Computed values

GGA-PBEsol gives the (10-10) surface of wurtzite GaSb [P63mc] (3.7 Å film) a specific surface energy of 0.43 J m-2.
PET-OMat-S (machine-learned potential) gives the (11-20) surface of C40 TaSi2 [P6222] (8.7 Å film) a specific surface energy of 2.02 J m-2.
Experiment gives Fe (phase not stated) a mean surface energy of 1.95 J/m² (crystal-vapor). GGA-PBEsol gives hcp Fe(11-20) [No. 194] (4.9 Å film) (remark: doubtful) a specific surface energy of 4.08 J m-2.
r²SCAN+SOC gives ordered GaP0.5As0.5(11-20) [No. 156] (7.8 Å film) (remark: doubtful: it includes the strain energy of another functional's geometry) a specific surface energy of 0.69 J m-2.
GGA-PBEsol predicts that CoAl(11-20) [No. 166] (6.7 Å film) has a specific surface energy of 2.12 J m-2.
PBE+D3 gives ordered In0.2Ga0.4Al0.4Sb(11-20) [No. 160] (8.9 Å film) (remark: doubtful: it includes the strain energy of another functional's geometry) a specific surface energy of 0.62 J m-2.
r²SCAN gives the (100) surface of RhNiAs [P4/nmm] (7.1 Å film) (remark: doubtful: it includes the strain energy of another functional's geometry) a specific surface energy of 1.65 J m-2.
LDA gives rocksalt YN(001) (14.6 Å film) (remark: doubtful: it includes the strain energy of another functional's geometry) a specific surface energy of 1.28 J m-2.
RPBE gives AgCoAl(100) [No. 107] (5.8 Å film) (remark: doubtful: it includes the strain energy of another functional's geometry) a specific surface energy of 1.39 J m-2.
Experimentally, TiO2 (rutile, P42/mnm) has a mean surface energy of 2.2 J/m² (anhydrous surface). GGA-PBE gives TiO2(010) [No. 62] (3.8 Å film) a specific surface energy of 0.30 J m-2.
Experimentally, NbC (Fm-3m) has a mean surface energy of 2.35 J/m². r²SCAN gives the (001) surface of rock-salt NbC [Fm-3m] (11.1 Å film) a specific surface energy of 1.55 J m-2.
SevenNet-l3i5 (machine-learned potential) predicts that the (100) surface of TiNiSi2 [Pmn21] (5.7 Å film) has a specific surface energy of 1.30 J m-2.
PET-OMat-S (machine-learned potential) predicts that PdNiSi2(100) [No. 31] (6.8 Å film) has a specific surface energy of 1.36 J m-2.
optB88-vdW gives Hf2NiCu(010) [No. 38] (4.8 Å film) (remark: doubtful: it includes the strain energy of another functional's geometry) a specific surface energy of 1.99 J m-2.
SevenNet-0 (machine-learned potential) predicts that the (010) surface of Cd2ZnSeTe2 [Imm2] (10.9 Å film) has a specific surface energy of 0.20 J m-2.
GGA-PBE gives CaCo2As2(100) [No. 139] (8.0 Å film) a specific surface energy of 1.04 J m-2.